Na3InCl6 in P-31c, holes
functional: HSE06 + SOC
remark: The holes are so heavy that they may hop rather than move in bands, which the calculation assumes
Seebeck coefficient at 900 K (doping 1e+18 per cm³): 908 μV/K
Seebeck coefficient at 900 K (doping 1e+19 per cm³): 710 μV/K
Seebeck coefficient at 900 K (doping 1e+20 per cm³): 512 μV/K
Seebeck coefficient at 900 K (doping 1e+21 per cm³): 314 μV/K

InxGa1−xN (x = 0.125)/In0.25Al0.4375Ga0.3125N heterojunction, pseudomorphic on In0.125Ga0.875N(0001)
functional: HSE06 + SOC
remark: this method failed a lab check: barrier for holes
hole barrier from the first layer into the second: 0.240 eV

FeCrB in P-62m, No. 189
functional: r2SCAN + SOC
orbital moments (spins along c, Cr): -0.001 μB
orbital moments (spins along [120], Fe): 0.033 μB

IrNi2Sc3 in P-3m1, No. 164
functional: DFT (r2SCAN)
field gradient Vzz (Ir): -1.02 ×10²¹ V/m²
field gradient's asymmetry (Ir): 0.00
quadrupole coupling size (Ir): 20.1 MHz
highest NQR line (Ir): 10.0 MHz